HSE run on hexagonal La2O3 in P-3m1, Al on La's site, charge +1, spin 1/2, about Cs symmetry, nucleus: La with 7 O at 2.32 to 2.67 Å, 2.67 Å from the atom with the most spin (remark: the isotropic part lacks core polarization) finished: principal ¹³⁹La hyperfine coupling of smallest magnitude = -25.8 MHz, intermediate-magnitude principal value of the ¹³⁹La hyperfine tensor = -25.9 MHz, largest-magnitude principal value of the ¹³⁹La hyperfine tensor = 57.1 MHz